{"compound": "Si(100)-(2×1), with one Cl on each dimer atom", "system": "reaction Cl* + BuSH → SBu* + HCl (BuSH = butanethiol), 1.18 nm² cell", "method": "optB88-vdW//r2SCAN+rVV10", "remark": "r2SCAN+rVV10 missed its lab check on barriers; the saddle covers only part of the step", "activation barrier from the adsorbed state [eV]": 0.67, "transition-state level, with the zero of energy at the separated reactants [eV]": 0.19}
{"compound": "AlN", "space_group": "#186", "system": "wurtzite phase, under pure shear stress on the (11-20) plane in the [0001] direction", "method": "HSE06 on r2SCAN geometries", "remark": "the same calculation in r2SCAN missed its lab check; in r2SCAN an instability sets in before the peak", "theoretical strength in shear τth (estimated at the strain of the r²SCAN stress peak) [GPa]": 28.0}
{"compound": "interstitial H at the Σ5 (310)[001] symmetric tilt grain boundary in L12 Al3Sc", "system": "0.95 solute atoms per nm²", "method": "PBEsol + Landauer transport", "remark": "the same calculation in r2SCAN missed its lab check on pure metals' clean boundaries; may not be converged", "excess specific resistance relative to the clean boundary [fΩ m²]": 0.060, "RA [fΩ m²]": 1.82, "average reflection probability R [%]": 51.4, "Landauer conductance per unit area [×10¹⁵ S/m²]": 0.2825}
{"compound": "stack of nitrided SiO2 on Si0.75Ge0.25(110) strained to Si", "system": "interface-2", "method": "TASK", "remark": "one small model of the interface; the same calculation in HSE06 missed its lab check", "valence-band offset between Si₀.₇₅Ge₀.₂₅ and amorphous SiO₂, positive when the Si₀.₇₅Ge₀.₂₅ VBM is higher [eV]": 3.68, "conduction band minimum of amorphous SiO₂ relative to the Si₀.₇₅Ge₀.₂₅ conduction band minimum [eV]": 4.00}
{"compound": "amorphous phosphosilicate with a 1:8 phosphorus-to-silicon atom ratio (represented by Si₃₂P₄O₇₄)", "system": "reaction Si-O + NH3 → Si-NH2 + H-O of one molecule with one Si-O bond, for one representative 1.61 Å Si–O bond, attacked Si coordinated by 4 O, leaving O by 2 Si, Si–O–Si angle 156°", "method": "PBE0-D3(BJ) on r2SCAN+rVV10 geometries", "remark": "not checked against measurements; the glass is a bond-switching model", "energy of the molecular precursor state relative to the gas-phase molecule plus the empty glass [eV]": -0.14}
{"compound": "β-Ga₂O₃:H (C2/m, [H] = 9.5×10²⁰ cm⁻³, on 1.67% of O sites)", "system": "periodic supercell, dopant charge state q = 0, site next to 3 Ga (1 on tetrahedral sites), undoped r2SCAN cell parameters, site point group m, SOC not included", "method": "r2SCAN", "remark": "not checked against measurements; another form is close in energy, and other methods may prefer it", "doping-induced valence band edge shift (aligned at the host cores) [eV]": -0.028, "unfolded weight at the valence band edge Ev [%]": 93, "hydrogen character of the valence band edge [%]": 0.1, "CBM shift upon doping, with host-core alignment [eV]": 0.100, "spectral weight PKm(k) of the conduction band edge state [%]": 95, "CBM weight on H [%]": 1.1}
{"compound": "h-BN", "system": "substitutional zinc on the boron site", "method": "DD-RSH-CAM", "remark": "this charge state isn't settled", "shortest Zn–N separation, defect charge +1 [Å]": 1.94, "Δr(Zn) from the lattice site, q = +1 [Å]": 1.24, "shortest Zn–N separation, defect charge 0 [Å]": 1.86, "Δr(Zn) from the lattice site, q = 0 [Å]": 1.13, "shortest Zn–N separation, defect charge -1 [Å]": 1.84, "Δr(Zn) from the lattice site, q = -1 [Å]": 1.03}
{"compound": "Te-doped m-Hf₀.₅Zr₀.₅O₂ (P21/c), 6.25 cat% Te", "system": "stress-free, Hf₁₅Zr₁₅Te₂O₆₄ SQS supercell, one configuration", "method": "r2SCAN+rVV10", "β angle [deg]": 99.2, "V/N_cation [Å^3]": 35.09}
{"compound": "a-InZnO (In:Zn = 5:1)", "system": "O atom (bonded to 2 In and 2 Zn; 4.00 Å from the defect) at an O vacancy (charge +2; the missing O was bonded to 4 In and 1 Zn; nearest metals Zn at 2.2 Å, In at 2.5 Å, In at 2.6 Å, In at 2.7 Å and In at 2.8 Å)", "method": "HSE06 on r2SCAN geometries", "remark": "such values missed their lab check; a learned potential made the glass; the sign means little, as η is near 1", "¹⁷O quadrupole coupling constant (C_Q) [MHz]": -2.12}
{"compound": "the gas-phase reaction Sn(OMe)4 + H2S → Sn(OMe)3(SH) + MeOH", "method": "transition-state theory on ωB97M(2)//PBE0-D3(BJ)", "remark": "not checked against measurements; the reactants first form a complex; the barrier from the reactants' complex may be much higher", "log10 of the pseudo-first-order rate coefficient (s⁻¹) at 200 °C under 100 Pa of the co-reactant": 1.6, "log10 of the pseudo-first-order rate coefficient (s⁻¹) at 300 °C under 100 Pa of the co-reactant": 1.7, "log10 of the pseudo-first-order rate coefficient (s⁻¹) at 400 °C under 100 Pa of the co-reactant": 1.8}
{"compound": "the gas-phase dissociative ionization e⁻ + SFBr → SF⁺ + Br + 2 e⁻", "method": "r2SCAN-D4//ωB97X-D3(BJ)", "remark": "not checked against measurements", "0 K thermochemical limit for the reaction [eV]": 12.41}
{"compound": "La-for-Hf substitution in the TiN(001)/a-HfO₂/TiN(001) stack (excess O: 5.2 nm⁻²)", "system": "interface 2, a-HfO₂ side, 9.5 Å from the electrode's surface plane, site bonded to 7 O, 8.6×10¹³ /cm²", "method": "LAK", "remark": "one site in one model", "equilibrium defect charge state at the electrode's Fermi level [e]": -1, "change in the electrode's Bader electron count caused by the defect": -0.33, "Q_Bader(La) [e]": 2.19}
{"compound": "F interstitial in 1:4:1 (In:Ga:Zn) amorphous In-Ga-Zn oxide", "system": "site occupied as fluoride at defect charge -1, F shared by two In cations 2.19 and 2.21 Å away, electron chemical potential at the CBM, ½F₂ reference state", "method": "HSE06 (relaxed in HSE06)", "remark": "a learned potential made the glass; not checked against measurements; one site in one model", "ΔEf (charge -1) [eV]": -3.73}
{"compound": "SiO₂ on a Si(001) substrate", "system": "Si dangling bond (backed by three Si, a model of the Pb1 centre) near the interface, 0.6 Å into the Si from interface 2, total charge 0, reaction: Si-H + H2O → Si-OH + H2", "method": "HSE06", "remark": "one path at one site in one model; the products have a lower arrangement; not checked against measurements", "energy of the reaction end point, taking the isolated charge-neutral passivated site plus H₂O(g) as zero [eV]": 0.14}
{"compound": "five-coordinate site of α-AlF₃(01-12)", "system": "ligand transfer F* + GeCl4 → Cl* + GeFCl3, which hands Cl to a top Al atom (originally bonded to 5 F), periodic surface cell, 1.92 nm² in area", "method": "transition-state theory on r2SCAN+rVV10", "remark": "this method missed its lab check on barriers; a lower path may exist; the products lie above the transition state", "log10 of the rate per empty site in s⁻¹ for gas-phase reactant at 1 Torr crossing the barrier at 150 °C": 2.6, "log10 of the rate per empty site in s⁻¹ for gas-phase reactant at 1 Torr crossing the barrier at 250 °C": 2.1, "log10 of the rate per empty site in s⁻¹ for gas-phase reactant at 1 Torr crossing the barrier at 350 °C": 1.9, "log10 of the rate constant (s⁻¹) from the adsorbed state at 150 °C": 6.4, "log10 of the rate constant (s⁻¹) from the adsorbed state at 250 °C": 7.4, "log10 of the rate constant (s⁻¹) from the adsorbed state at 350 °C": 8.1}
{"compound": "a shorted capacitor of wurtzite Al0.67Sc0.33N (0001) between Ti-ended TiN(111) electrodes", "system": "8 cation planes thick, ordered alloy with zigzag chains of the rarer cation, rock-salt TiN strained to fit the film, abrupt single-domain model, at the interface that the polarization points toward", "method": "r2SCAN+rVV10", "remark": "not checked against measurements; the electrode is strained by up to 5.6%", "surface density of contacts between the film's Sc and the electrode's Ti [per nm²]": 25.3, "length of the shortest contact between scandium in the film and titanium in the electrode [Å]": 2.77, "average Sc(film)–Ti(electrode) bond length [Å]": 3.68, "surface density of contacts between the film's Al and the electrode's Ti [per nm²]": 21.7, "length of the shortest contact between aluminum in the film and titanium in the electrode [Å]": 3.00, "average Al(film)–Ti(electrode) bond length [Å]": 3.02}
{"compound": "single gas-phase pair of neutral Sr and Cs atoms", "system": "lowest-energy spin-unrestricted solution found", "method": "scalar-relativistic r2SCAN", "net number of unpaired electrons at 2.4 Å": 1, "net number of unpaired electrons at 2.6 Å": 1, "net number of unpaired electrons at 2.8 Å": 1, "net number of unpaired electrons at 3 Å": 1, "net number of unpaired electrons at 3.25 Å": 1, "net number of unpaired electrons at 3.5 Å": 1}
{"compound": "gas-phase reaction SiCl3(CH2CH2CH3) + Si(O)(OSiH3)3 → SiCl3(CH2CHCH3) + Si(OH)(OSiH3)3", "system": "second reactant: a molecular model of a non-bridging oxygen, which is an Si-O radical; surface modeled: silica", "method": "transition-state theory with Eckart tunneling on PW6B95-D3(BJ)//ωB97X-D3(BJ)", "remark": "not checked against measurements; a lower saddle may exist; overstated, as the saddle lies below the reactants", "log10(k∞/cm³ molecule⁻¹ s⁻¹) at 100 °C": -13.7, "log10(k∞/cm³ molecule⁻¹ s⁻¹) at 200 °C": -14.5, "log10(k∞/cm³ molecule⁻¹ s⁻¹) at 300 °C": -15.0, "log10(k∞/cm³ molecule⁻¹ s⁻¹) at 400 °C": -15.3}
{"compound": "gaseous PH(tBu)", "system": "name: (tert-butyl)hydridophosphorus", "method": "binary-encounter-Bethe (BEB) theory on Hartree-Fock orbitals with an ωB97M-V threshold", "remark": "not checked against measurements", "electron-impact ionization rate constant (Maxwellian EEDF, Te = 2 eV) [m³/s]": 4.5e-16, "electron-impact ionization rate constant (Maxwellian EEDF, Te = 3 eV) [m³/s]": 3.2e-15, "electron-impact ionization rate constant (Maxwellian EEDF, Te = 5 eV) [m³/s]": 2e-14, "electron-impact ionization rate constant (Maxwellian EEDF, Te = 10 eV) [m³/s]": 1e-13}
{"compound": "an isolated pair of neutral O and I atoms", "system": "lowest electronic state found, the interaction energy over the bare nuclei's repulsion", "method": "scalar-relativistic r2SCAN", "remark": "not checked against measurements", "screening function Φ(R = 1.1 Å)": 0.00740, "screening function Φ(R = 1.2 Å)": 0.00446, "screening function Φ(R = 1.3 Å)": 0.00245, "screening function Φ(R = 1.4 Å)": 0.00111, "screening function Φ(R = 1.5 Å)": 0.000240, "screening function Φ(R = 1.6 Å)": -0.000302}
{"compound": "HfF₄(100) + 1 HfF₄ unit", "system": "reaction Hf* + 4 F* + 2 CH4(g) → HfF2(CH3)2(g) + 2 HF(g) at the added Hf atom (originally bonded to 6 F), periodic surface cell, 1.52 nm² in area", "method": "HSE06-D3(BJ)//r2SCAN+rVV10", "remark": "r2SCAN+rVV10 missed its lab check on which materials etch", "overall ΔE per removed atom [eV]": 6.14}
{"compound": "conversion of adsorbed WF₆ and adsorbed boron into adsorbed WF₅ and adsorbed BF on W(110)", "method": "r2SCAN+rVV10//rev-vdW-DF2", "remark": "this method puts whole depositions too far uphill; an adsorbed state has a lower form, perhaps behind a barrier", "energy change of the surface reaction, each species adsorbed on its own [eV]": -2.42}
{"compound": "amorphous InGaZnO4 (cooled at 270 K/ps)", "system": "O atom (bonded to 1 In, 1 Ga and 1 Zn; 3.27 Å from the defect) at an O vacancy (charge 0; the missing O was bonded to 2 In and 1 Ga; nearest metals Ga at 1.7 Å, In at 2.0 Å, In at 2.5 Å, Zn at 2.9 Å and In at 3.0 Å)", "method": "LAK on r2SCAN geometries", "remark": "such values missed their lab check; a learned potential made the glass", "¹⁷O quadrupole coupling constant (C_Q) [MHz]": 6.17}
{"compound": "O₂ adsorbed on chlorinated rutile TiO₂(110) with 2.6 terminal and 2.6 bridging Cl per nm²", "system": "coverage 0.87 × 10¹⁴ cm⁻², molecular state", "method": "ωB97M-V//r2SCAN+rVV10", "remark": "not checked against measurements; depends on the slab's thickness", "adsorption energy (negative if bound) [eV]": -0.23}